Calculated properties

LDA gives dimanganese arsenide in P4/nmm ((110)-layered antiferromagnetic order) (remark: doubtful: it includes the strain energy of another functional's geometry) a ΔE vs. FM start of -80.96 meV per Mn atom.